Relaxed structures from a DFT study of the bcc Mo(001) / 6.7 F atoms per nm² / bcc Mo(001) junction

They can include metastable forms and reference structures, such as a clean host or a free molecule. Learned potentials proposed many of the starting structures, and made any amorphous part.

The stack (F4Mo82), relaxed in r2SCAN under constraints:
86
Lattice="7.0454 0 0 2.8182 8.4545 0 0 0 34" pbc="T T F"
Mo 4.932 0.705 6.5
Mo 0.705 2.114 6.5
Mo 3.523 3.523 6.5
Mo 6.341 4.932 6.5
Mo 2.114 6.341 6.5
Mo 4.932 7.75 6.5
Mo 0 0 8.075
Mo 2.818 1.409 8.075
Mo 5.636 2.818 8.075
Mo 1.409 4.227 8.075
Mo 4.227 5.636 8.075
Mo 7.045 7.045 8.075
Mo 4.932 0.705 9.651
Mo 0.705 2.114 9.651
Mo 3.523 3.523 9.651
Mo 6.341 4.932 9.651
Mo 2.114 6.341 9.651
Mo 4.932 7.75 9.651
Mo 2.818 1.409 11.189
Mo 5.617 2.823 11.157
Mo 8.448 4.222 11.22
Mo 4.226 5.636 11.243
Mo 7.051 7.051 11.22
Mo 2.837 8.45 11.157
Mo 4.925 0.684 12.766
Mo 7.755 2.134 12.767
Mo 3.532 3.507 12.825
Mo 4.92 7.765 12.825
Mo 6.333 4.93 12.857
Mo 2.119 6.343 12.857
Mo 2.817 1.409 14.232
Mo 5.696 2.842 14.154
Mo 9.8 8.431 14.155
Mo 1.457 4.272 14.439
Mo 6.992 7.001 14.439
Mo 4.225 5.636 14.479
F 6.198 0.225 16.066
F 1.586 1.132 16.062
F 4.042 1.685 16.065
F 6.474 2.591 16.067
Mo 3.419 3.684 16.087
Mo 6.377 4.849 16.073
Mo 9.115 6.421 16.073
Mo 5.028 7.587 16.087
Mo 4.222 5.636 17.649
Mo 1.452 4.265 17.701
Mo 6.992 7.006 17.702
Mo 2.812 1.408 17.899
Mo 5.689 2.848 17.981
Mo 9.799 8.423 17.981
Mo 3.527 3.507 19.335
Mo 6.328 4.932 19.295
Mo 2.114 6.339 19.295
Mo 4.915 7.764 19.335
Mo 4.921 0.679 19.382
Mo 7.748 2.137 19.382
Mo 2.811 1.408 20.944
Mo 8.444 4.221 20.918
Mo 4.22 5.635 20.888
Mo 7.041 7.049 20.918
Mo 5.613 2.819 20.977
Mo 2.826 8.452 20.977
Mo 4.917 0.703 22.51
Mo 7.748 2.113 22.51
Mo 3.519 3.532 22.502
Mo 6.337 4.931 22.495
Mo 9.147 6.339 22.495
Mo 4.919 7.738 22.502
Mo 2.809 1.408 24.081
Mo 5.628 2.817 24.081
Mo 8.446 4.226 24.081
Mo 4.218 5.635 24.081
Mo 7.037 7.044 24.081
Mo 9.855 8.453 24.081
Mo 4.923 0.703 25.656
Mo 7.741 2.112 25.656
Mo 3.514 3.521 25.656
Mo 6.332 4.93 25.656
Mo 9.15 6.339 25.656
Mo 4.923 7.749 25.656
Mo 2.809 1.408 27.231
Mo 5.628 2.817 27.231
Mo 8.446 4.226 27.231
Mo 4.218 5.635 27.231
Mo 7.037 7.044 27.231
Mo 9.855 8.453 27.231

The stack (F4Mo83), relaxed in r2SCAN under constraints:
87
Lattice="7.0454 0 0 2.8182 8.4545 0 0 0 34" pbc="T T F"
Mo 4.932 0.705 6.5
Mo 0.705 2.114 6.5
Mo 3.523 3.523 6.5
Mo 6.341 4.932 6.5
Mo 2.114 6.341 6.5
Mo 4.932 7.75 6.5
Mo 0 0 8.075
Mo 2.818 1.409 8.075
Mo 5.636 2.818 8.075
Mo 1.409 4.227 8.075
Mo 4.227 5.636 8.075
Mo 7.045 7.045 8.075
Mo 4.932 0.705 9.651
Mo 0.705 2.114 9.651
Mo 3.523 3.523 9.651
Mo 6.341 4.932 9.651
Mo 2.114 6.341 9.651
Mo 4.932 7.75 9.651
Mo 2.821 1.407 11.216
Mo 5.636 2.811 11.224
Mo 1.409 4.225 11.222
Mo 4.236 5.634 11.223
Mo 7.048 7.044 11.189
Mo 9.862 8.452 11.23
Mo 4.917 0.704 12.794
Mo 0.705 2.113 12.819
Mo 3.524 3.527 12.824
Mo 6.352 4.933 12.785
Mo 2.12 6.336 12.802
Mo 4.922 7.749 12.814
Mo 7.047 7.045 14.214
Mo 7.031 0.016 14.392
Mo 2.796 1.451 14.372
Mo 5.642 2.823 14.392
Mo 1.417 4.214 14.398
Mo 4.227 5.626 14.395
Mo 5.023 0.908 15.947
Mo 6.38 4.826 15.871
Mo 2.165 6.198 15.91
Mo 4.713 7.811 15.948
Mo 0.737 2.134 16.046
Mo 3.526 3.531 16.051
F 6.796 7.552 16.183
Mo 2.765 1.527 17.635
Mo 5.664 2.783 17.643
Mo 4.204 5.529 17.645
Mo 2.906 8.439 17.629
Mo 1.423 4.171 17.651
F 6.263 5.977 17.658
F 8.373 7.085 17.67
F 6.452 8.2 18.249
Mo 0.732 2.102 19.267
Mo 3.538 3.519 19.261
Mo 5.035 0.778 19.424
Mo 2.108 6.275 19.449
Mo 4.799 7.697 19.432
Mo 6.383 4.916 19.461
Mo 7.041 0.008 20.907
Mo 2.821 1.407 20.914
Mo 5.647 2.811 20.892
Mo 1.42 4.21 20.895
Mo 4.224 5.617 20.898
Mo 7.045 7.031 20.985
Mo 4.93 0.691 22.523
Mo 0.71 2.099 22.487
Mo 3.532 3.505 22.482
Mo 6.353 4.914 22.524
Mo 2.126 6.321 22.513
Mo 4.931 7.737 22.515
Mo 2.823 1.397 24.065
Mo 5.641 2.806 24.065
Mo 1.414 4.215 24.065
Mo 4.232 5.624 24.065
Mo 7.05 7.034 24.065
Mo 2.823 8.443 24.065
Mo 4.937 0.693 25.64
Mo 0.709 2.102 25.64
Mo 3.528 3.511 25.64
Mo 6.346 4.92 25.64
Mo 2.119 6.329 25.64
Mo 4.937 7.738 25.64
Mo 2.823 1.397 27.216
Mo 5.641 2.806 27.216
Mo 1.414 4.215 27.216
Mo 4.232 5.624 27.216
Mo 7.05 7.034 27.216
Mo 2.823 8.443 27.216

The stack (F4Mo82), relaxed in r2SCAN under constraints:
86
Lattice="7.0454 0 0 2.8182 8.4545 0 0 0 34" pbc="T T F"
Mo 4.932 0.705 6.5
Mo 0.705 2.114 6.5
Mo 3.523 3.523 6.5
Mo 6.341 4.932 6.5
Mo 2.114 6.341 6.5
Mo 4.932 7.75 6.5
Mo 0 0 8.075
Mo 2.818 1.409 8.075
Mo 5.636 2.818 8.075
Mo 1.409 4.227 8.075
Mo 4.227 5.636 8.075
Mo 7.045 7.045 8.075
Mo 4.932 0.705 9.651
Mo 0.705 2.114 9.651
Mo 3.523 3.523 9.651
Mo 6.341 4.932 9.651
Mo 2.114 6.341 9.651
Mo 4.932 7.75 9.651
Mo 0.001 0 11.224
Mo 2.824 1.417 11.227
Mo 5.642 2.822 11.234
Mo 1.409 4.229 11.228
Mo 4.22 5.63 11.225
Mo 7.043 7.043 11.222
Mo 4.922 0.706 12.765
Mo 7.75 2.118 12.808
Mo 3.524 3.526 12.83
Mo 6.34 4.934 12.814
Mo 2.123 6.334 12.785
Mo 4.933 7.751 12.772
Mo 0.006 0.01 14.328
Mo 7.042 7.022 14.346
Mo 2.846 1.4 14.386
Mo 5.632 2.815 14.41
Mo 1.411 4.228 14.404
Mo 4.202 5.657 14.39
Mo 4.961 0.725 15.802
Mo 4.94 7.749 15.791
Mo 9.05 6.324 15.904
Mo 0.784 2.105 15.953
Mo 3.526 3.543 16.021
Mo 6.322 4.92 16.014
F 6.76 1.096 17.616
Mo 2.862 1.547 17.579
Mo 5.621 2.876 17.586
Mo 8.414 4.245 17.595
Mo 4.236 5.525 17.582
F 8.4 7.543 17.585
F 3.768 7.562 17.61
F 6.108 7.948 17.611
Mo 3.531 3.537 19.18
Mo 6.324 4.916 19.187
Mo 0.789 2.111 19.259
Mo 9.059 6.319 19.296
Mo 4.978 0.717 19.396
Mo 4.944 7.753 19.423
Mo 2.85 1.405 20.794
Mo 5.637 2.819 20.769
Mo 1.415 4.239 20.773
Mo 4.203 5.664 20.784
Mo 7.048 7.032 20.834
Mo 7.048 0.015 20.857
Mo 4.927 0.714 22.439
Mo 0.707 2.121 22.398
Mo 3.529 3.53 22.371
Mo 6.346 4.939 22.387
Mo 2.13 6.337 22.417
Mo 4.94 7.755 22.434
Mo 0.006 0.007 23.957
Mo 2.824 1.416 23.957
Mo 5.642 2.825 23.957
Mo 1.415 4.234 23.957
Mo 4.233 5.643 23.957
Mo 7.051 7.052 23.957
Mo 4.938 0.711 25.532
Mo 0.71 2.12 25.532
Mo 3.528 3.529 25.532
Mo 6.347 4.938 25.532
Mo 2.119 6.347 25.532
Mo 4.938 7.756 25.532
Mo 0.006 0.007 27.108
Mo 2.824 1.416 27.108
Mo 5.642 2.825 27.108
Mo 1.415 4.234 27.108
Mo 4.233 5.643 27.108
Mo 7.051 7.052 27.108

The stack (F4Mo83), relaxed in r2SCAN under constraints:
87
Lattice="7.0454 0 0 2.8182 8.4545 0 0 0 34" pbc="T T F"
Mo 4.932 0.705 6.5
Mo 0.705 2.114 6.5
Mo 3.523 3.523 6.5
Mo 6.341 4.932 6.5
Mo 2.114 6.341 6.5
Mo 4.932 7.75 6.5
Mo 0 0 8.075
Mo 2.818 1.409 8.075
Mo 5.636 2.818 8.075
Mo 1.409 4.227 8.075
Mo 4.227 5.636 8.075
Mo 7.045 7.045 8.075
Mo 4.932 0.705 9.651
Mo 0.705 2.114 9.651
Mo 3.523 3.523 9.651
Mo 6.341 4.932 9.651
Mo 2.114 6.341 9.651
Mo 4.932 7.75 9.651
Mo 0.009 0.002 11.188
Mo 2.823 1.405 11.187
Mo 5.632 2.822 11.187
Mo 8.445 4.225 11.189
Mo 4.223 5.637 11.238
Mo 7.049 7.044 11.238
Mo 4.93 0.697 12.819
Mo 0.705 2.114 12.754
Mo 3.524 3.53 12.819
Mo 6.338 4.931 12.828
Mo 2.114 6.341 12.83
Mo 4.935 7.751 12.828
Mo 2.838 1.383 14.203
Mo 5.616 2.844 14.203
Mo 1.422 4.262 14.241
Mo 2.806 8.42 14.241
Mo 4.237 5.653 14.484
Mo 7.036 7.029 14.484
Mo 4.814 0.526 16.117
F 0.698 0.696 16.082
F 2.328 2.12 16.081
F 6.126 2.107 16.081
F 7.756 3.531 16.082
Mo 3.641 3.701 16.117
Mo 6.339 5.029 16.107
Mo 2.113 6.341 16.099
Mo 4.933 7.653 16.107
Mo 4.235 5.657 17.704
Mo 7.037 7.024 17.704
Mo 8.465 4.263 17.927
Mo 2.807 8.418 17.927
Mo 2.846 1.378 17.958
Mo 5.608 2.849 17.958
Mo 4.932 0.696 19.376
Mo 0.704 2.114 19.429
Mo 3.522 3.531 19.376
Mo 6.334 4.93 19.37
Mo 2.113 6.341 19.369
Mo 4.938 7.751 19.37
Mo 4.226 5.636 20.941
Mo 7.046 7.046 20.941
Mo 0.008 0.001 20.986
Mo 2.821 1.407 20.986
Mo 5.633 2.82 20.986
Mo 8.446 4.226 20.986
Mo 4.93 0.698 22.541
Mo 3.525 3.529 22.541
Mo 6.345 4.936 22.543
Mo 2.113 6.341 22.535
Mo 4.927 7.745 22.543
Mo 0.704 2.114 22.552
Mo 0 0 24.116
Mo 2.818 1.409 24.116
Mo 5.636 2.818 24.116
Mo 1.409 4.227 24.116
Mo 4.227 5.636 24.116
Mo 7.045 7.045 24.116
Mo 4.932 0.704 25.692
Mo 0.704 2.114 25.692
Mo 3.523 3.523 25.692
Mo 6.341 4.932 25.692
Mo 2.113 6.341 25.692
Mo 4.932 7.75 25.692
Mo 0 0 27.267
Mo 2.818 1.409 27.267
Mo 5.636 2.818 27.267
Mo 1.409 4.227 27.267
Mo 4.227 5.636 27.267
Mo 7.045 7.045 27.267

The stack (F4Mo82), relaxed in r2SCAN under constraints:
86
Lattice="7.0454 0 0 2.8182 8.4545 0 0 0 34" pbc="T T F"
Mo 4.932 0.705 6.5
Mo 0.705 2.114 6.5
Mo 3.523 3.523 6.5
Mo 6.341 4.932 6.5
Mo 2.114 6.341 6.5
Mo 4.932 7.75 6.5
Mo 0 0 8.075
Mo 2.818 1.409 8.075
Mo 5.636 2.818 8.075
Mo 1.409 4.227 8.075
Mo 4.227 5.636 8.075
Mo 7.045 7.045 8.075
Mo 4.932 0.705 9.651
Mo 0.705 2.114 9.651
Mo 3.523 3.523 9.651
Mo 6.341 4.932 9.651
Mo 2.114 6.341 9.651
Mo 4.932 7.75 9.651
Mo 2.817 1.395 11.191
Mo 5.638 2.819 11.21
Mo 8.449 4.224 11.203
Mo 4.231 5.644 11.215
Mo 7.051 7.043 11.23
Mo 2.817 8.451 11.232
Mo 3.534 3.525 12.716
Mo 4.937 0.709 12.812
Mo 7.747 2.114 12.795
Mo 6.328 4.944 12.801
Mo 2.123 6.341 12.796
Mo 4.94 7.739 12.826
Mo 2.744 1.42 14.271
Mo 8.422 4.206 14.277
Mo 5.684 2.868 14.362
Mo 4.337 5.628 14.396
Mo 7.09 7.073 14.404
Mo 2.826 8.438 14.417
F 3.957 2.471 15.653
F 2.869 4.544 15.667
Mo 5.008 0.671 16.012
Mo 7.674 2.124 15.968
Mo 6.462 4.971 15.962
Mo 9.187 6.446 16.018
Mo 5.003 7.79 16.028
F 1.839 3.085 17.411
F 3.926 3.821 17.435
Mo 0.065 0.037 17.578
Mo 7.217 7.046 17.591
Mo 2.912 1.286 17.654
Mo 5.828 2.883 17.664
Mo 4.438 5.827 17.652
Mo 5.042 0.755 19.2
Mo 0.79 2.203 19.201
Mo 6.52 5.003 19.214
Mo 2.261 6.417 19.226
Mo 5.074 7.836 19.189
Mo 3.689 3.596 19.448
Mo 0.126 0.056 20.764
Mo 2.95 1.484 20.807
Mo 5.774 2.873 20.786
Mo 1.546 4.303 20.799
Mo 4.378 5.684 20.804
Mo 7.182 7.103 20.775
Mo 5.066 0.768 22.37
Mo 0.853 2.171 22.38
Mo 3.664 3.587 22.437
Mo 6.478 4.996 22.385
Mo 2.252 6.403 22.396
Mo 5.069 7.812 22.366
Mo 0.138 0.062 23.947
Mo 2.957 1.471 23.947
Mo 5.775 2.88 23.947
Mo 1.548 4.289 23.947
Mo 4.366 5.698 23.947
Mo 7.184 7.107 23.947
Mo 5.07 0.766 25.522
Mo 0.843 2.175 25.522
Mo 3.661 3.584 25.522
Mo 6.479 4.993 25.522
Mo 2.252 6.402 25.522
Mo 5.07 7.811 25.522
Mo 0.138 0.062 27.098
Mo 2.957 1.471 27.098
Mo 5.775 2.88 27.098
Mo 1.548 4.289 27.098
Mo 4.366 5.698 27.098
Mo 7.184 7.107 27.098

The stack (F4Mo82), relaxed in r2SCAN under constraints:
86
Lattice="7.0454 0 0 2.8182 8.4545 0 0 0 34" pbc="T T F"
Mo 4.932 0.705 6.5
Mo 0.705 2.114 6.5
Mo 3.523 3.523 6.5
Mo 6.341 4.932 6.5
Mo 2.114 6.341 6.5
Mo 4.932 7.75 6.5
Mo 0 0 8.075
Mo 2.818 1.409 8.075
Mo 5.636 2.818 8.075
Mo 1.409 4.227 8.075
Mo 4.227 5.636 8.075
Mo 7.045 7.045 8.075
Mo 4.932 0.705 9.651
Mo 0.705 2.114 9.651
Mo 3.523 3.523 9.651
Mo 6.341 4.932 9.651
Mo 2.114 6.341 9.651
Mo 4.932 7.75 9.651
Mo 0.002 0.007 11.23
Mo 2.825 1.411 11.196
Mo 5.645 2.82 11.2
Mo 8.447 4.233 11.209
Mo 4.223 5.641 11.202
Mo 7.047 7.051 11.233
Mo 4.913 0.712 12.811
Mo 0.71 2.104 12.801
Mo 3.529 3.543 12.763
Mo 6.348 4.92 12.798
Mo 9.15 6.335 12.805
Mo 4.928 7.736 12.831
Mo 5.651 2.842 14.249
Mo 2.786 1.363 14.313
Mo 1.457 4.261 14.271
Mo 4.251 5.655 14.358
Mo 7.056 7.036 14.41
Mo 9.837 8.424 14.412
F 2.294 3.086 15.87
Mo 6.379 5.037 15.94
Mo 4.928 0.623 16.011
Mo 7.664 1.924 16.014
F 4.465 2.719 15.998
Mo 2.11 6.325 15.971
Mo 4.917 7.716 15.993
F 7.427 3.708 17.225
F 2.529 4.671 17.597
Mo 4.38 5.64 17.579
Mo 7.053 7.047 17.587
Mo 9.837 8.393 17.577
Mo 2.779 1.254 17.724
Mo 5.541 2.699 17.826
Mo 4.898 0.626 19.221
Mo 9.094 6.259 19.214
Mo 4.915 7.66 19.168
Mo 0.685 1.984 19.288
Mo 3.454 3.422 19.263
Mo 6.307 4.866 19.274
Mo 2.8 1.33 20.813
Mo 5.614 2.727 20.818
Mo 8.406 4.134 20.808
Mo 4.212 5.537 20.774
Mo 7.037 6.949 20.772
Mo 2.799 8.36 20.758
Mo 4.905 0.609 22.368
Mo 0.684 2.019 22.393
Mo 3.504 3.431 22.369
Mo 6.312 4.837 22.381
Mo 2.082 6.243 22.385
Mo 4.905 7.646 22.358
Mo 2.795 1.317 23.939
Mo 5.614 2.726 23.939
Mo 1.386 4.135 23.939
Mo 4.205 5.544 23.939
Mo 7.023 6.954 23.939
Mo 2.795 8.363 23.939
Mo 4.909 0.613 25.514
Mo 0.682 2.022 25.514
Mo 3.5 3.431 25.514
Mo 6.318 4.84 25.514
Mo 2.091 6.249 25.514
Mo 4.909 7.658 25.514
Mo 2.795 1.317 27.09
Mo 5.614 2.726 27.09
Mo 1.386 4.135 27.09
Mo 4.205 5.544 27.09
Mo 7.023 6.954 27.09
Mo 2.795 8.363 27.09

The stack (F4Mo81), relaxed in r2SCAN under constraints:
85
Lattice="7.0454 0 0 2.8182 8.4545 0 0 0 34" pbc="T T F"
Mo 4.932 0.705 6.5
Mo 0.705 2.114 6.5
Mo 3.523 3.523 6.5
Mo 6.341 4.932 6.5
Mo 2.114 6.341 6.5
Mo 4.932 7.75 6.5
Mo 0 0 8.075
Mo 2.818 1.409 8.075
Mo 5.636 2.818 8.075
Mo 1.409 4.227 8.075
Mo 4.227 5.636 8.075
Mo 7.045 7.045 8.075
Mo 4.932 0.705 9.651
Mo 0.705 2.114 9.651
Mo 3.523 3.523 9.651
Mo 6.341 4.932 9.651
Mo 2.114 6.341 9.651
Mo 4.932 7.75 9.651
Mo 7.045 0.004 11.209
Mo 2.803 1.415 11.193
Mo 5.633 2.815 11.211
Mo 1.413 4.236 11.228
Mo 4.23 5.645 11.211
Mo 7.058 7.05 11.188
Mo 4.939 0.72 12.805
Mo 0.715 2.09 12.802
Mo 3.516 3.51 12.808
Mo 6.333 4.935 12.816
Mo 9.136 6.356 12.812
Mo 4.92 7.756 12.77
Mo 6.983 0.087 14.302
Mo 2.821 1.426 14.317
Mo 4.258 5.653 14.341
Mo 7.016 6.984 14.281
Mo 5.655 2.827 14.381
Mo 1.419 4.222 14.374
Mo 7.71 2.186 15.927
Mo 3.557 3.522 15.94
Mo 6.366 4.898 15.939
Mo 9.121 6.228 15.963
F 3.977 7.163 15.957
F 6.258 8.428 15.983
F 8.817 8.31 16.268
F 1.118 0.529 17.423
Mo 2.994 1.53 17.542
Mo 5.651 2.874 17.522
Mo 1.446 4.248 17.504
Mo 4.299 5.652 17.529
Mo 7.061 7.048 17.516
Mo 4.945 0.766 19.141
Mo 0.714 2.103 19.085
Mo 3.545 3.551 19.09
Mo 6.361 4.949 19.067
Mo 9.145 6.353 19.106
Mo 4.935 7.731 19.14
Mo 2.844 1.431 20.649
Mo 1.43 4.256 20.638
Mo 0.006 0.013 20.655
Mo 5.672 2.838 20.659
Mo 4.254 5.672 20.653
Mo 7.065 7.074 20.652
Mo 4.946 0.72 22.24
Mo 0.718 2.134 22.237
Mo 3.542 3.539 22.229
Mo 6.356 4.959 22.218
Mo 2.138 6.358 22.248
Mo 4.951 7.773 22.227
Mo 0.021 0.026 23.799
Mo 2.839 1.435 23.799
Mo 5.657 2.844 23.799
Mo 1.43 4.253 23.799
Mo 4.248 5.662 23.799
Mo 7.066 7.071 23.799
Mo 4.952 0.73 25.374
Mo 0.725 2.139 25.374
Mo 3.543 3.549 25.374
Mo 6.361 4.958 25.374
Mo 2.134 6.367 25.374
Mo 4.952 7.776 25.374
Mo 0.021 0.026 26.949
Mo 2.839 1.435 26.949
Mo 5.657 2.844 26.949
Mo 1.43 4.253 26.949
Mo 4.248 5.662 26.949
Mo 7.066 7.071 26.949

The stack (F4Mo81), relaxed in r2SCAN under constraints:
85
Lattice="7.0454 0 0 2.8182 8.4545 0 0 0 34" pbc="T T F"
Mo 4.932 0.705 6.5
Mo 0.705 2.114 6.5
Mo 3.523 3.523 6.5
Mo 6.341 4.932 6.5
Mo 2.114 6.341 6.5
Mo 4.932 7.75 6.5
Mo 0 0 8.075
Mo 2.818 1.409 8.075
Mo 5.636 2.818 8.075
Mo 1.409 4.227 8.075
Mo 4.227 5.636 8.075
Mo 7.045 7.045 8.075
Mo 4.932 0.705 9.651
Mo 0.705 2.114 9.651
Mo 3.523 3.523 9.651
Mo 6.341 4.932 9.651
Mo 2.114 6.341 9.651
Mo 4.932 7.75 9.651
Mo 7.033 0.005 11.212
Mo 2.812 1.406 11.215
Mo 5.643 2.822 11.215
Mo 1.421 4.222 11.212
Mo 4.231 5.635 11.163
Mo 7.042 7.046 11.163
Mo 4.951 0.695 12.844
Mo 0.705 2.114 12.845
Mo 3.504 3.532 12.844
Mo 6.331 4.923 12.773
Mo 2.114 6.341 12.768
Mo 4.942 7.759 12.773
Mo 4.224 5.622 14.175
Mo 7.048 7.06 14.175
Mo 2.804 1.464 14.377
Mo 5.651 2.763 14.377
Mo 8.449 4.234 14.399
Mo 2.824 8.447 14.399
Mo 4.933 0.733 15.988
Mo 0.704 2.114 15.987
Mo 3.521 3.495 15.988
F 5.148 5.163 15.984
F 7.794 5.678 15.999
F 3.478 7.004 16
F 6.123 7.518 15.983
Mo 2.802 1.455 17.592
Mo 5.652 2.774 17.592
Mo 8.449 4.234 17.564
Mo 2.823 8.449 17.564
Mo 4.211 5.626 17.787
Mo 7.06 7.058 17.787
Mo 4.948 0.695 19.137
Mo 7.749 2.114 19.142
Mo 3.506 3.533 19.137
Mo 6.328 4.92 19.211
Mo 9.158 6.342 19.229
Mo 4.943 7.764 19.212
Mo 2.811 1.41 20.75
Mo 5.642 2.819 20.75
Mo 7.035 0.004 20.751
Mo 1.418 4.224 20.751
Mo 4.232 5.64 20.801
Mo 7.039 7.043 20.802
Mo 4.93 0.708 22.322
Mo 7.749 2.114 22.331
Mo 3.523 3.521 22.322
Mo 6.34 4.928 22.339
Mo 9.158 6.342 22.338
Mo 4.932 7.755 22.339
Mo 7.045 0.001 23.911
Mo 2.818 1.41 23.911
Mo 5.636 2.819 23.911
Mo 8.454 4.228 23.911
Mo 4.227 5.637 23.911
Mo 7.045 7.046 23.911
Mo 4.931 0.705 25.486
Mo 7.749 2.114 25.486
Mo 3.522 3.523 25.486
Mo 6.34 4.933 25.486
Mo 9.159 6.342 25.486
Mo 4.931 7.751 25.486
Mo 7.045 0.001 27.062
Mo 2.818 1.41 27.062
Mo 5.636 2.819 27.062
Mo 8.454 4.228 27.062
Mo 4.227 5.637 27.062
Mo 7.045 7.046 27.062

The stack (F4Mo83), relaxed in r2SCAN under constraints:
87
Lattice="7.0454 0 0 2.8182 8.4545 0 0 0 34" pbc="T T F"
Mo 4.932 0.705 6.5
Mo 0.705 2.114 6.5
Mo 3.523 3.523 6.5
Mo 6.341 4.932 6.5
Mo 2.114 6.341 6.5
Mo 4.932 7.75 6.5
Mo 0 0 8.075
Mo 2.818 1.409 8.075
Mo 5.636 2.818 8.075
Mo 1.409 4.227 8.075
Mo 4.227 5.636 8.075
Mo 7.045 7.045 8.075
Mo 4.932 0.705 9.651
Mo 0.705 2.114 9.651
Mo 3.523 3.523 9.651
Mo 6.341 4.932 9.651
Mo 2.114 6.341 9.651
Mo 4.932 7.75 9.651
Mo 0.001 -0.001 11.224
Mo 2.819 1.411 11.226
Mo 5.639 2.818 11.23
Mo 8.451 4.223 11.226
Mo 4.226 5.63 11.227
Mo 7.043 7.039 11.213
Mo 4.924 0.699 12.729
Mo 7.745 2.112 12.828
Mo 3.519 3.521 12.827
Mo 6.348 4.936 12.793
Mo 2.119 6.339 12.785
Mo 4.925 7.748 12.818
Mo 7.055 7.049 14.322
Mo 0.016 0.003 14.388
Mo 2.812 1.418 14.394
Mo 5.625 2.812 14.389
Mo 1.41 4.228 14.409
Mo 4.23 5.623 14.403
Mo 4.92 0.768 15.67
Mo 2.142 6.313 15.823
Mo 6.302 4.931 15.88
Mo 4.95 7.698 15.974
Mo 0.745 2.12 16.073
Mo 3.496 3.52 16.068
F 5.358 0.776 17.68
Mo 2.765 1.495 17.658
Mo 5.594 2.922 17.675
Mo 1.402 4.182 17.665
Mo 4.156 5.55 17.671
F 6.974 5.714 17.684
F 8.569 7.085 17.688
F 6.289 7.951 17.688
Mo 3.107 8.368 17.664
Mo 0.744 2.116 19.3
Mo 3.492 3.518 19.301
Mo 4.95 7.691 19.396
Mo 6.299 4.928 19.484
Mo 2.133 6.317 19.553
Mo 4.922 0.761 19.689
Mo 2.811 1.413 20.949
Mo 8.45 4.223 20.936
Mo 4.224 5.62 20.942
Mo 0.013 0.002 20.958
Mo 5.623 2.805 20.957
Mo 7.055 7.046 21.027
Mo 7.74 2.107 22.535
Mo 3.516 3.514 22.539
Mo 4.923 7.743 22.546
Mo 4.923 0.697 22.634
Mo 6.345 4.93 22.57
Mo 2.118 6.331 22.583
Mo 2.815 1.402 24.123
Mo 5.633 2.811 24.123
Mo 8.451 4.22 24.123
Mo 4.224 5.629 24.123
Mo 7.042 7.038 24.123
Mo 9.86 8.447 24.123
Mo 4.928 0.697 25.699
Mo 7.746 2.106 25.699
Mo 3.519 3.515 25.699
Mo 6.337 4.924 25.699
Mo 9.156 6.333 25.699
Mo 4.928 7.743 25.699
Mo 2.815 1.402 27.274
Mo 5.633 2.811 27.274
Mo 8.451 4.22 27.274
Mo 4.224 5.629 27.274
Mo 7.042 7.038 27.274
Mo 9.86 8.447 27.274

The stack (F4Mo81), relaxed in r2SCAN under constraints:
85
Lattice="7.0454 0 0 2.8182 8.4545 0 0 0 34" pbc="T T F"
Mo 4.932 0.705 6.5
Mo 0.705 2.114 6.5
Mo 3.523 3.523 6.5
Mo 6.341 4.932 6.5
Mo 2.114 6.341 6.5
Mo 4.932 7.75 6.5
Mo 0 0 8.075
Mo 2.818 1.409 8.075
Mo 5.636 2.818 8.075
Mo 1.409 4.227 8.075
Mo 4.227 5.636 8.075
Mo 7.045 7.045 8.075
Mo 4.932 0.705 9.651
Mo 0.705 2.114 9.651
Mo 3.523 3.523 9.651
Mo 6.341 4.932 9.651
Mo 2.114 6.341 9.651
Mo 4.932 7.75 9.651
Mo 2.826 1.404 11.208
Mo 5.627 2.82 11.193
Mo 1.409 4.223 11.195
Mo 4.228 5.628 11.226
Mo 7.045 7.049 11.205
Mo 2.831 8.453 11.197
Mo 4.928 0.681 12.79
Mo 7.754 2.136 12.791
Mo 3.546 3.495 12.809
Mo 6.335 4.936 12.802
Mo 9.154 6.332 12.806
Mo 4.906 7.777 12.796
Mo 2.734 1.357 14.318
Mo 5.721 2.81 14.296
Mo 8.472 4.282 14.328
Mo 7.032 7.062 14.349
Mo 2.838 8.423 14.331
Mo 4.235 5.636 14.365
F 4.426 1.803 15.929
Mo 6.354 4.939 15.924
Mo 9.117 6.364 15.937
Mo 4.933 7.665 15.9
F 6.7 1.432 15.987
Mo 3.501 3.669 15.958
F 2.016 2.141 16.287
F 3.314 0.354 17.477
Mo 5.693 2.823 17.55
Mo 1.405 4.152 17.481
Mo 4.215 5.619 17.491
Mo 7.111 6.934 17.497
Mo 9.804 8.438 17.523
Mo 4.897 0.688 19.134
Mo 3.547 3.517 19.107
Mo 6.338 4.934 19.057
Mo 9.136 6.307 19.068
Mo 4.829 7.785 19.087
Mo 7.711 2.137 19.152
Mo 5.628 2.785 20.642
Mo 8.441 4.212 20.647
Mo 4.214 5.616 20.623
Mo 7.027 7.041 20.649
Mo 2.81 8.431 20.646
Mo 2.798 1.417 20.657
Mo 4.911 0.698 22.231
Mo 7.727 2.098 22.236
Mo 3.503 3.52 22.243
Mo 6.331 4.92 22.214
Mo 9.139 6.338 22.214
Mo 4.919 7.734 22.231
Mo 2.803 1.394 23.79
Mo 5.621 2.803 23.79
Mo 8.439 4.212 23.79
Mo 4.212 5.621 23.79
Mo 7.03 7.03 23.79
Mo 9.848 8.439 23.79
Mo 4.917 0.689 25.366
Mo 7.735 2.098 25.366
Mo 3.508 3.507 25.366
Mo 6.326 4.916 25.366
Mo 9.144 6.326 25.366
Mo 4.917 7.735 25.366
Mo 2.803 1.394 26.941
Mo 5.621 2.803 26.941
Mo 8.439 4.212 26.941
Mo 4.212 5.621 26.941
Mo 7.03 7.03 26.941
Mo 9.848 8.439 26.941
